First-principles data

[DD-PBE0 on HSE06 geometries] 4H-SiC (P63mc), F on C's site next to Sc on Si's site, 4H polytype, charge -1, spin 1/2, on the hexagonal site of Si and the quasi-cubic site of C, about Cs symmetry, nucleus: F with 1 Si at 1.61 Å and 1 Sc at 2.02 Å, part of the defect, 2.02 Å from the atom with the most spin: isotropic ¹⁹F hyperfine coupling a = 40.5 MHz, axial ¹⁹F hyperfine coupling b (A∥ = a + 2b) = 52.5 MHz, net spin on the atom (in its Voronoi cell) = 0.051 electrons
[r2SCAN ΔSCF on HSE06 geometries] amorphous SiO₂ on an amorphous InGaZnO₄ substrate, O atom (bonded to 2 Si at 1.60 to 1.63 Å with an angle of 158°; 4.6 Å from the defect's centre; 1.3 Å into the amorphous SiO2 from the interface) at an O vacancy with added F (charge +1; 5.7 Å into the amorphous SiO2 from the interface) in a stack (remark: atoms' shifts narrowly missed their lab check; one small model of the interface): core-level O 1s binding-energy shift (relative to the same atom without the defect) = 2.36 eV
[DFT (r2SCAN)] added chlorine atom in amorphous Ru₇₀Ta₃₀, in one cell, at the most stable site, with nearby atoms Ru 2.30, Ru 2.35, Ru 2.41, Ta 2.51, Ta 2.59, Ru 2.74, Ta 3.00, Ta 3.06 Å away (remark: a most stable site has a host atom moved to another place, and a lower one may have been missed; a learned potential made the glass): Bader charge of Cl = -0.70 e, rough partial volume of Cl = 13.4 Å³, largest displacement of a host atom (one of Ru) = 1.57 Å
[RPBE on r2SCAN geometries] IrAl (Pm-3m), Mn on Al's site (remark: not checked against measurements): solution energy (against bulk Mn and bulk Al) = 0.92 eV
[ωB97M-V//ωB97X-D3(BJ)] oxidative addition of H₂S to Rh(acac)(CO) to form RhH(acac)(SH)(CO) in the gas phase, acac: acetylacetonate: Eckart tunneling factor at the highest transition state (100 °C) = 1, Eckart tunneling factor at the highest transition state (200 °C) = 1, Eckart tunneling factor at the highest transition state (300 °C) = 1, Eckart tunneling factor at the highest transition state (400 °C) = 1
[DFT (r2SCAN)] substitutional silicon on an nickel site in a-Ni₅₅W₄₅, site-averaged (remark: not checked against measurements; a learned potential made the glass): substitution energy (against bulk Si and bulk Ni) = -1.17 eV
[DFT (PBEsol)] antipolar orthorhombic (Pbca) Hf0.5Zr0.5O2 with S on 6.25% of the anion sites, stress-free, one quasi-random Hf16Zr16O60S4 cell (remark: not checked against measurements): computed band gap (counting any defect levels) = 2.3 eV
[DFT (r2SCAN)] amorphous indium gallium oxide with an atomic In:Ga ratio of 3:1, O atom (bonded to 3 In; to 4 In without the defect; 3.31 Å from the defect) at interstitial H (charge -1; as a hydroxyl; nearest metals In at 2.6 Å, In at 2.6 Å, In at 2.9 Å, In at 3.2 Å and In at 3.5 Å) (remark: not checked against measurements; a learned potential made the glass; metals trap two of the electrons, and in HSE06 such forms are almost never as stable as charge +1; without the cell's charged background, about 0.2 eV higher per unit of positive charge; with the core hole its sign may differ): initial-state O 1s binding-energy shift (relative to its element's mean in the defect-free film) = -0.25 eV, initial-state O 1s binding-energy shift (relative to the same atom without the defect) = -0.28 eV
[PBEsol on r2SCAN+rVV10 geometries] short-circuited TiN(111)/Al₀.₆₇Sc₀.₃₃N(0001)/TiN(111) capacitor with a wurtzite film and Ti-terminated electrodes, 8 cation planes thick, ordered alloy with zigzag chains of the rarer cation, rock-salt TiN strained to fit the film, single domain, with Si in place of all the outermost cations at its top interface, polarized away from the top interface (remark: not checked against measurements; the electrode is strained by up to 5.6%; an interface reacted; carriers spilled into the film in r2SCAN+rVV10, so barriers and fields reflect a pinned band edge, not the interface): out-of-plane electric field in the film (negative if it opposes the polarization) = 12.0 MV/cm
[rev-vdW-DF2] β-Si3N4(0001) with 6.0 NH2 and 6.0 NH per nm², band of the wag of NH2 bonded to Si (mixed with the bend of NH bonded to two Si; one mode per cell) at the reacting site after the step Ru(chd)(CO)3 → Ru(chd)(CO)2* + CO (chd = 1,3-cyclohexadiene), 1.5 nm² cell (remark: such values missed their lab check in r2SCAN+rVV10; the product may have lower forms; less sure, as it couples to atoms that were held): harmonic wavenumber = 700 cm-1
[DFT-LDA] polar orthorhombic (Pca21) ZrO2 with Er on 6.25% of the cation sites and compensating vacancies on 1.56% of the O sites, clamped to the polar phase's (111) plane at -2% biaxial strain, in its own lowest orientation, one quasi-random Zr30Er2O63 cell (remark: not checked against measurements): shortest edge of the pseudocubic cell = 5.005 Å, middle edge of the pseudocubic cell = 5.032 Å, longest edge of the pseudocubic cell = 5.171 Å
[binary-encounter-Bethe (BEB) theory on G0W0 levels//ωB97X-D3(BJ)] gaseous SiMe3(nBu), name: butyltrimethylsilane (remark: not checked against measurements): electron energy at the peak of the ionization cross section = 70 eV
[harmonic transition-state theory on rev-vdW-DF2] Si₃H₈* dissociation into SiH₃SiHSiH₃* and H* on Si-terminated NbSi₂(101̄2) with 5.2 preadsorbed I atoms per nm², lateral cell area: 1.53 nm² (remark: this method missed its lab check on clean surfaces' barriers; an adsorbed state may be short-lived; the layer rearranges into a higher form than its reference, and a lower one may exist): log10 of the forward rate constant in s⁻¹ (200 °C) = 7.5, log10 of the forward rate constant in s⁻¹ (300 °C) = 8.2, log10 of the forward rate constant in s⁻¹ (400 °C) = 8.6
[rev-vdW-DF2] reaction IrO(hfac)* → Ir(hfac)* + O* on Ir(100), hfac: hexafluoroacetylacetonate (remark: this method missed its lab check; the barrier may be far too high, as the path may not begin at the reactant's lowest pose): activation barrier from the adsorbed reactant = 0.75 eV
[TASK] interstitial C near the interface of SiO2 on 4H-SiC(1-100), 5.1 Å into the amorphous SiO2 from interface 2, bonded to 1 O + 1 Si at charge +2, bonded to 1 O + 2 Si at charge -2 (remark: one site in one model; a metastable level in HSE06; includes a wider rearrangement of the stack; the same calculation in HSE06 missed its lab check): transition level above valence band of 4H-SiC (+1/0) = 0.74 eV
[DFT (r2SCAN)] cubic boron arsenide (No. 216), [100] tensile test at a constant confining pressure of 8 GPa, other stresses relaxed, stress and strain measured from the hydrostatically compressed state: transverse strain (along [010], at 30% tensile strain) = -2.6 %, transverse strain (along [010], at 32.5% tensile strain) = -3.0 %, transverse strain (along [010], at 35% tensile strain) = -3.5 %, transverse strain (along [010], at 37.5% tensile strain) = -4.4 %
[HSE06 ΔSCF on r2SCAN+rVV10 geometries] α-Al₂O₃(0001) chlorinated to 5.1 terminal Cl and 5.1 bridging OH per nm², surface Cl atom (bonded to Hf of the adsorbate; accepting an H bond from O; level with the adsorbate-free surface's top heavy atom) beside the adsorbed product of the step O-H* + Hf(NEtMe)4 → O-Hf(NEtMe)3* + HNEtMe, coverage 0.73 × 10¹⁴ cm⁻² (remark: its lab check passed, but had no case like this; the product may have lower forms): core-level Cl 2p3/2 binding energy (from the vacuum level of the adsorbate-free surface, calibrated to one measured line) = 205.16 eV
[DFT (r2SCAN)] added helium atom in amorphous Ti₄₂Si₈N₅₀, average over structural realizations (remark: not checked against measurements; a cell of the glass isn't fully settled; the settled glass's own saddles weren't calculated, which makes the barrier unsure; a most stable site has a host atom moved to another place, and a lower one may have been missed; a learned potential made the glass): zero-point correction to the activation energy of diffusion = 0.03 eV
[hybrid DFT (HSE06)] anatase TiO2 (I41/amd), Cr on Ti's site, charge +1, spin 1/2, about Cs symmetry, nucleus: O with 1 Cr at 1.90 Å and 2 Ti at 1.96 to 1.98 Å, 1.9 Å from the atom with the most spin, mean of 2 alike: principal ¹⁷O hyperfine value (smallest in size) = 5.98 MHz, principal ¹⁷O hyperfine value (middle in size) = -7.69 MHz, principal ¹⁷O hyperfine value (largest in size) = 11.2 MHz, core-polarization part of the isotropic ¹⁷O hyperfine coupling = 1.33 MHz
[r2SCAN+rVV10] polar tetragonal (P4mm) PbZr₀.₅Ti₀.₅O₃(001) slab between the (001) faces of two short-circuited gold electrodes, 16 cation planes thick, ending in (Zr,Ti)O2 below and PbO above, ordered alloy, fcc Au strained to fit the film, abrupt single-domain model, polarized away from the top interface (remark: not checked against measurements; sensitive to the k-mesh): electric displacement field in the film's middle = 67.0 μC/cm²
[DFT (PBEsol)] clean Si0.25Ge0.75(001)-2×1, band of the Si-H stretch of SiH bonded to two Ge and Si (one mode per cell) at the reacting site after the step AsH3(g) → AsH2* + H* (at the two atoms of one dimer (bare Si and bare Si)), 2.5 nm² cell (remark: the product may have lower forms): harmonic wavenumber = 2092 cm-1
[r2SCAN molecular dynamics] hafnium oxide, O PKA, baddeleyite-type monoclinic phase, a < b < c, β = 99°, 3 Hf neighbours, 192 atoms at 0 K, PKA launched ≈3° from [1̄00], at 59° to the closest bond vector, impact parameter 1.0 Å to the Hf atom 3.4 Å along the path, one run with a 42.8 eV PKA: number of vacant Hf sites left = 0.00, number of vacant O sites left = 1, number of atoms left out of place (interstitial, shifted or on another element's site) = 2, number of atoms that took a like atom's site = 2, final distance of the struck atom from its site = 2.1 Å
[RPBE//r2SCAN+rVV10] Cl/Ta(110) with 1.1 Cl atoms nm⁻² adsorbed on the originally clean surface, removal of one surface atom as Ta(g), A = 0.92 nm² per surface cell (remark: not checked against measurements; an upper bound; r2SCAN+rVV10's magnetism here may be an artefact): removal energy (at the easiest site found, with any ligands taken from the surface) = 8.55 eV
[rev-vdW-DF2//r2SCAN+rVV10] Si(100)-2×1 saturated with coadsorbed NH₂ and H (one pair per dimer, all NH₂ on one side of the row), reaction N-H* + SiH3(NiPr2) → N-SiH3* + HNiPr2 (first ligand exchange), lateral cell size 1.18 nm² (remark: not checked against measurements): adsorption energy before reaction (negative if bound) = -0.43 eV, reaction energy (from the separated reactants to the separated products) = -0.28 eV, reaction energy (from the separated reactants to the separated products, at the best site found) = -0.36 eV, reaction energy (from the separated reactants to the adsorbed products, before desorption) = -0.86 eV, desorption energy of the gaseous product = 0.58 eV
[rev-vdW-DF2] interstitial oxygen just below the rhodium (111) surface, most favorable subsurface site in the top 2.15 Å for the most weakly adsorbed atom at a coverage of 14.2 O atoms per nm² (8 per supercell), the rest left on the surface: largest displacement of a host atom (in the cell, from all its O atoms together) = 0.49 Å, strain energy of the host lattice (in the cell, from all its O atoms together) = 2.40 eV
[r2SCAN+rVV10] polar orthorhombic (Pca21) Hf0.5Zr0.5O2 with Al on 12.5% of the cation sites and Mo on 6.25% of the cation sites, stress-free, one quasi-random Hf13Zr13Al4Mo2O64 cell: effective coordination number of Al = 5.0, mean bond length of Al = 1.920 Å, effective coordination number of Hf = 6.3, mean bond length of Hf = 2.110 Å, effective coordination number of Zr = 6.4, mean bond length of Zr = 2.130 Å
[HISS] defect complex of an oxygen vacancy and an added hydrogen atom near the a-HfO₂/a-InGaZnO₄ heterointerface, 1.1 angstroms inside the HfO₂ (amorphous) from interface 1 (remark: one site in one model; the defect moves or rebonds away from this site; a lower state of another sort isn't counted; a lower structure may be missing; the passivant doesn't stay bonded at the defect; its depth differs with its charge; not checked against measurements): binding energy (positive if bound) relative to a free H atom (charge +2 before and after) = -0.63 eV
[HSE06-D3(BJ)//r2SCAN+rVV10] HfF₄ surface with (100) orientation, ligand transfer F* + BCl3 → Cl* + BFCl2, which hands Cl to a top Hf atom (originally bonded to 6 F), A = 1.52 nm² per surface cell (remark: not checked against measurements): energy of the most strongly bound state found (relative to the separated reactants) = -0.97 eV, reaction energy (from the most strongly bound state found to the separated products) = 0.58 eV
[DD-r2SCAN] alpha-quartz silica, nearest-neighbor N_O–Hᵢ pair, N↑ − N↓ equivalent to 1 μB at q = -1 and 0 μB at q = -2, higher-lying local minimum at q = -2 (remark: one charge is never the lowest (negative U); the pair isn't bound at some charges; one vibration describes it poorly; such barriers missed their lab check, and real ones can be far lower): classical capture barrier from the configuration-coordinate curves (electron capture at charge -1) = 0.52 eV
[LC-ωPBE-D3(BJ)/SMD//B3LYP-D4] oxidative attack of H₂O₂ on the Si–Si bond of the SiGe model cluster Si(OH)₃-Si(SiH₃)₂GeH₃ in aqueous solution, extra explicit H2O: 3, etchant: 1 mol/L, reaction type: multistep oxidation (remark: this method missed its lab check): Gibbs energy of the reactant complex relative to the separated reactants (25 °C) = 15.7 kJ/mol, Gibbs energy of the intermediate relative to the separated reactants (adduct, 25 °C) = 75.8 kJ/mol, Gibbs energy of the second transition state relative to the separated reactants (Si-O forms, Si-Si breaks, O-O breaks and H transfer, 25 °C) = 128.6 kJ/mol, Gibbs energy of the product complex relative to the separated reactants (25 °C) = -488.6 kJ/mol
[HSE06 on r2SCAN geometries] cubic gallium arsenide (No. 216), selenium on the arsenic sublattice at the Ga-core 30° Shockley partial dislocation, Burgers vector 1/6⟨112⟩, line along ⟨110⟩, glide plane (111), core structure: glide set, with its core atoms paired along the line, one defect per 16.0 Å of line (remark: the same calculation in r2SCAN missed its lab check in Si; includes the potential of a charged line, which depends on the cell): binding energy to the dislocation (positive if they attract, Fermi level 0.42 eV above the valence band) = 0.37 eV, binding energy to the dislocation (positive if they attract, Fermi level 1.27 eV above the valence band) = 0.37 eV
[TASK] In vacancy near the interface of Al₂O₃ on an In-terminated InP(001) surface, InP side of interface 1 (upper cation-terminated (001) face, against Al₂O₃), 1.2 Å deep, coordinated by 2 O + 2 P (remark: one site in one model; the defect moves or rebonds away from this site; the same calculation in HSE06 missed its lab check): effective correlation energy U (charge -1) = 1.02 eV